Computed values

## H-passivated Si0.5Ge0.5(100)-2×1 (one H on every dimer atom) after an uptake of 3.3 HCl/nm², recoil ejection of Cl from the surface, momentum imparted along the outward normal to the topmost atom, Cl, held to the surface by 1 Cl-Si bond, 1.22 nm² surface cell at 0 K
r²SCAN results
remark: Bader's method divides the host's own bonds unreliably
average QTAIM charge of the Si atoms directly bonded to it before the impulse: 2.15 e